{"compound": "a Σ13(320) grain boundary in Mo with S for its roomy atom and S for its tight atom", "method": "LDA (SIESTA, on a learned potential's structure, basis: double-ζ polarised, mesh ang: 32, reach ang: 12, transmission mesh ang: 130)", "resistance-area product [fΩ m²]": 0.9421}
{"compound": "a Σ17(410) grain boundary in Cu, second form", "method": "r2SCAN (CP2K, on a learned potential's structure)", "resistance-area product [fΩ m²]": 0.1702}
{"compound": "a (11-23) grain boundary in Ru, second form, with S in hole 1", "method": "r2SCAN (our DFT code, on a learned potential's structure)", "resistance-area product [fΩ m²]": 0.6843}
{"compound": "Σ5(310) CSL boundary in Cu decorated with S at interstice no. 3", "method": "r2SCAN (our DFT code, on a learned potential's structure)", "resistance-area product [fΩ m²]": 0.8011}
{"compound": "Σ7(0001) twist GB in ruthenium containing interstitial carbon at site 1", "method": "LDA (SIESTA, on a learned potential's structure, single-ζ)", "resistance-area product [fΩ m²]": 0.5693}
{"compound": "GB in Ru with boundary plane (10-14)", "method": "LDA (CP2K, on a learned potential's structure)", "resistance-area product [fΩ m²]": 0.6066}
{"compound": "Σ11(113) coincidence-site-lattice boundary in copper hosting carbon in interstitial cavity 1 (cell size ×2)", "method": "LDA (CP2K, unrelaxed, basis: double-ζ polarised)", "resistance-area product [fΩ m²]": 0.4897}
{"compound": "(10-13) grain boundary in Ru with O in hole 1 and O for its roomy atom and its tight atom taken out", "method": "LDA (CP2K, on a learned potential's structure)", "resistance-area product [fΩ m²]": 1.312}